compound, symmetry, case, method, remark, result
MgW4Ir5, #123, "Ta_W (site 1 of 2), substituted fraction x = 1/16", GGA-PBEsol, doubtful, "near-Fermi-level density of states (DOS, window half-width ≈ 0.4 eV) 0.598 states/eV per atom"
ScAgAs2, -, "(101) film, about 11 Å thick (on the ordered crystal's own axes), with Li for the outermost Ag", HSE, -, work function φ 3.09 eV
Sc3CoIn2, #123, "In_Co^{0}, 24-atom supercell, referenced to the pure elements", r²SCAN, doubtful, ΔEf 0.49 eV
Ga2Te3Se2, C2/m, -, r2SCAN+D3(BJ), doubtful: the cell and its end members may not have kept one structure, alloy formation enthalpy from the C2/m parent compounds Ga2Se5 and Ga2Te5 1.583 meV atom⁻¹
BaZn2Al5, #71, -, r²SCAN, -, lattice parameter along the a axis 4.268 Å; b-axis lattice constant 7.343 Å; unit-cell edge length c 10.19 Å; calculated density 4.191 g/cm3; average distance from each atom to its closest neighbor 2.660 Å; shortest interatomic contact 2.521 Å
B5P2AsSb2, R3m, "Sn substituting for Sb (site 2 of 2), 1 in 6", mBEEF, doubtful, total magnetization of the cell 0.200 μ_B; largest single-site spin moment (m_max) 0.024 μ_B
SnHgS2, #2, -, SevenNet-0 (machine-learned potential), doubtful; without LO-TO splitting, maximum zone-center phonon frequency (no LO-TO splitting) 247 cm^-1
HfIrAl2, Cmcm, "Au substituting for Ir, 1 in 8", GGA-PBEsol, -, substitution energy 0.58 eV
BaPt4In6, #187, "V_In^{0} (11-fold site), 33-atom supercell, referenced to the pure elements", optB88-vdW, doubtful: it includes the strain energy of another functional's geometry, ΔEf 1.35 eV
W3VS4Te4, #156, -, MGGAC, -, spin polarisation in the vicinity of the Fermi level -28.07 %; largest single-site spin moment (m_max) 1.071 μ_B
Ti2Co2Al, #127, -, MACE-MPA-0 (machine-learned potential), -, lowest ω_opt(Γ) (< 0 if imaginary) 105.7 cm^-1
Ag2Au2As3PO8, Pm, -, r2SCAN+D3(BJ), -, mean atomic volume 15.0 Å³/atom